First-principles data

Crystal	Symmetry	measured	Functional	Remark	ΔE_f [eV atom⁻¹]
AlWN2	Imm2	-	GGA-PBE	-	-0.32
Be3Zn3SSe5	P3m1	-	GGA-PBE	doubtful: it includes the strain energy of another functional's geometry	-0.72
Fe7Co	Im-3m	-	LDA	-	0.01
Gd2FeC4	Ibam	-	PBE+U	-	-0.23
ZrTiO4	Pmc21	ZrTiO4 (Pbcn): formation enthalpy -2024.1 kJ/mol (298 K)	WC	doubtful: it includes the strain energy of another functional's geometry	-3.36
Zn5MnSe2Te4	Cm	-	MACE-MPA-0 (machine-learned potential)	-	-0.51
zirconium germanate	Cmmm	-	r²SCAN	doubtful: it includes the strain energy of another functional's geometry	-2.66
NaBiRu2O6	P4mm	-	MACE-MPA-0 (machine-learned potential)	-	-1.18
barium monogermanide	Cmcm	-	GGA-PBE	-	-0.60
AgPb2Sn2	Ccc2	-	GGA-PBEsol	-	0.03
HfZrO4	Pban	-	MACE-MPA-0 (machine-learned potential)	-	-3.59
K2ZnZrSe4	F-43m	-	SevenNet-0 (machine-learned potential)	-	-0.78